When a neutral missing niobium atom in Nb4N5 (space group I4/m) (Nb-rich conditions) is calculated with DFT (r2SCAN), the formation enthalpy is 3.15 eV.
We ran r2SCAN+rVV10 on a neutral missing arsenic atom in ordered InSb0.125As0.875 (space group F-43m) (Wyckoff site 24g, x = 0.5, y = 0.25, z = 0.25, arsenic-rich environment) and found that its formation enthalpy is 2.74 eV.
We ran DFT (r2SCAN) on a neutral Ga vacancy in GaAl2P3 (space group Cc) (Ga-rich) and found that its formation enthalpy is 4.95 eV.
We ran r2SCAN+rVV10 on a neutral missing tellurium atom in 2H-molybdenum(IV) telluride (Te-rich conditions) and found that its formation enthalpy is 2.84 eV.
We ran DFT (r2SCAN) on a neutral missing phosphorus atom in chromium tetraphosphide (space group C2/c) (Wyckoff site 8f, x = 0.23, y = 0.27, z = 0.81, P-rich chemical potential) and found that its formation enthalpy is 1.90 eV.
We ran DFT (r2SCAN) on a neutral missing aluminum atom in Al9Ir2 (space group P21/c) (lattice site 2a (0 0 0), μ_Al at the Al-rich limit) and found that its formation enthalpy is 1.46 eV.
We ran DFT (r2SCAN) on a neutral missing palladium atom in SnPdY (space group Pnma) (Pd-rich conditions) and found that its formation enthalpy is 2.04 eV.
We ran DFT (r2SCAN) on a neutral missing selenium atom in vanadium(II) selenide (space group P63/mmc) (Se-rich conditions) and found that its formation enthalpy is 4.37 eV.